Simulation summary

r²SCAN run on α-gallium(III) nitride, Na_Ga center, charge +1, C3v symmetry, local vibrational mode: the 3rd highest of 3, mostly of atoms other than the defect's Na, in a phonon gap (remark: its lab check passed, but had no case like this; the ground state's spin is unsure) finished: isotope shift of the harmonic wavenumber (¹⁵N in place of ¹⁴N at an N 2.24 Å from the defect's Na) = -11.7 cm-1
r²SCAN run on o-hafnium dioxide in Pca2₁, nearest-neighbor V_O–Hᵢ pair, charge -1, at a 4-fold site of O, C1 symmetry, local vibrational mode: the highest of 3 finished: isotope shift of the harmonic wavenumber (D in place of the defect's H) = -481.1 cm-1, harmonic H/D wavenumber ratio (D in place of the defect's H) = 1.405
r²SCAN run on beta-carborundum, nearest-neighbor Hᵢ–Hᵢ pair, 3C polytype, charge 0, Cs symmetry, local vibrational mode: the 4th highest of 5, a bend or wag of H across its bond to Si finished: isotope shift of the harmonic wavenumber (D in place of H at both of the defect's H) = -357.4 cm-1, harmonic H/D wavenumber ratio (D in place of H at both of the defect's H) = 1.345
r²SCAN run on hexagonal La2O3 in P-3m1, Si on La's site, charge -1, Cs symmetry, local vibrational mode: the 2nd highest of 2 (remark: its lab check passed, but had no case like this; the structure may be metastable in r2SCAN) finished: isotope shift of the harmonic wavenumber (³⁰Si in place of ²⁸Si at the defect's Si) = -8.8 cm-1, isotope shift of the harmonic wavenumber (¹⁸O in place of ¹⁶O at an O 1.73 Å from the defect's Si) = -19.4 cm-1
r²SCAN run on CuAu-I ordered In₀.₅Ga₀.₅As in P4̄m2, nearest-neighbor Be_Ga–Hᵢ pair, In and Ga in alternate (001) planes (the real alloy is mostly random), charge 0, Cs symmetry, local vibrational mode: the 5th highest of 6, a bend or wag of H across its bonds to As and Be (remark: the cell may be too small) finished: isotope shift of the harmonic wavenumber (D in place of the defect's H) = -110.0 cm-1, harmonic H/D wavenumber ratio (D in place of the defect's H) = 1.360
r²SCAN run on zinc-blende gallium(III) arsenide, nearest-neighbor Si_Ga–V_Ga pair, charge -2, Cs symmetry, local vibrational mode: the 3rd highest of 3 finished: isotope shift of the harmonic wavenumber (³⁰Si in place of ²⁸Si at the defect's Si) = -9.6 cm-1
r²SCAN run on molybdenite (molybdenum(IV) sulfide) in P6₃/mmc, nearest-neighbor N_S–O_S pair, 2H polytype, at the measured lattice, charge -1, C3v symmetry, local vibrational mode: the highest of 3, shared by the defect's N and O finished: isotope shift of the harmonic wavenumber (¹⁵N in place of ¹⁴N at the defect's N) = -12.7 cm-1, isotope shift of the harmonic wavenumber (¹⁸O in place of ¹⁶O at the defect's O) = -15.3 cm-1
r²SCAN run on cuprite (dicopper oxide), nearest-neighbor V_Cu–Hᵢ pair, charge 0, C3v symmetry, local vibrational mode: the highest of 5, mainly a stretch of O-H (remark: may depend on the cell's size and k-points) finished: isotope shift of the harmonic wavenumber (D in place of the defect's H) = -651.7 cm-1, harmonic H/D wavenumber ratio (D in place of the defect's H) = 1.359, isotope shift of the harmonic wavenumber (¹⁸O in place of ¹⁶O at an O 1.03 Å from the defect's H) = -10.7 cm-1
r²SCAN run on wurtzite AlN in P63mc, Ge on Al's site next to interstitial H, charge 0, Cs symmetry, local vibrational mode: the highest of 3, mainly a stretch of Ge-H finished: isotope shift of the harmonic wavenumber (D in place of the defect's H) = -486.6 cm-1, harmonic H/D wavenumber ratio (D in place of the defect's H) = 1.391
r²SCAN run on cubic yttrium(III) oxide, nearest-neighbor Oᵢ–Oᵢ pair, charge -2, C1 symmetry, local vibrational mode: the 3rd highest of 4 (remark: its lab check passed, but had no case like this; may lie within the host's longitudinal optical band) finished: isotope shift of the harmonic wavenumber (¹⁸O in place of ¹⁶O at both of the defect's O) = -4.6 cm-1, isotope shift of the harmonic wavenumber (¹⁸O in place of ¹⁶O at an O 2.65 Å from the defect's O) = -4.2 cm-1
r²SCAN run on ordered Hf₀.₅Zr₀.₅O₂ in Pc, nearest-neighbor N_O–Ti_Hf pair, polar orthorhombic phase, Hf and Zr in alternate (001) planes, charge +1, at a 3-fold site of O, C1 symmetry, local vibrational mode: the only one, mainly a stretch of O-N (remark: its lab check passed, but had no case like this; may lie within the host's longitudinal optical band) finished: isotope shift of the harmonic wavenumber (¹⁵N in place of ¹⁴N at the defect's N) = -14.0 cm-1, isotope shift of the harmonic wavenumber (¹⁸O in place of ¹⁶O at an O 1.50 Å from the defect's N) = -15.6 cm-1
r²SCAN run on C in Fd-3m, Ge on C's site next to O on C's site, charge -2, Cs symmetry, local vibrational mode: the only one found about its light atoms, mainly a stretch of C-O finished: isotope shift of the harmonic wavenumber (¹⁸O in place of ¹⁶O at the defect's O) = -46.6 cm-1, isotope shift of the harmonic wavenumber (¹³C in place of ¹²C at a C 1.26 Å from the defect's O) = -30.3 cm-1
r²SCAN run on rhombohedral lanthanum aluminum oxide, nearest-neighbor Si_Al–Hᵢ pair, charge 0, C1 symmetry, local vibrational mode: the 3rd highest of 3 (remark: may depend on the cell's size and k-points) finished: isotope shift of the harmonic wavenumber (D in place of the defect's H) = -315.3 cm-1, harmonic H/D wavenumber ratio (D in place of the defect's H) = 1.347, isotope shift of the harmonic wavenumber (¹⁸O in place of ¹⁶O at an O 1.73 Å from the defect's Si) = -3.0 cm-1
r²SCAN run on 2H-tungsten(IV) selenide, nearest-neighbor N_Se–V_Se pair, 2H polytype, at the measured lattice, charge +1, C3v symmetry, local vibrational mode: the highest of 2, 2-fold degenerate finished: isotope shift of the harmonic wavenumber (¹⁵N in place of ¹⁴N at the defect's N) = -23.4 cm-1
r²SCAN run on zinc-blende ZnSe in F4̄3m, nearest-neighbor Cl_Se–N_Se pair, charge 0, Cs symmetry, local vibrational mode: the highest of 4, mainly a stretch of Zn-N finished: isotope shift of the harmonic wavenumber (¹⁵N in place of ¹⁴N at the defect's N) = -18.2 cm-1
r²SCAN run on diamond cubic elemental silicon in Fd3̄m, nearest-neighbor B_Si–Mnᵢ pair, charge 0, Cs but nearly C3v symmetry, local vibrational mode: the 3rd highest of 3 (remark: less sure, as it changed much in a smaller cell) finished: isotope shift of the harmonic wavenumber (¹⁰B in place of ¹¹B at the defect's B) = 16.0 cm-1
r²SCAN run on cubic gallium(III) phosphide, nearest-neighbor Cd_Ga–N_P pair, charge -1, C3v symmetry, local vibrational mode: the 2nd highest of 2 finished: isotope shift of the harmonic wavenumber (¹⁵N in place of ¹⁴N at the defect's N) = -12.0 cm-1
r²SCAN run on zinc-blende GaSb in F-43m, Be on Ga's site next to interstitial H, charge 0, C3v symmetry, local vibrational mode: the highest of 4, mainly a stretch of Sb-H (remark: rough, as the stretch pulls hard on its neighbours) finished: isotope shift of the harmonic wavenumber (D in place of the defect's H) = -529.9 cm-1, harmonic H/D wavenumber ratio (D in place of the defect's H) = 1.409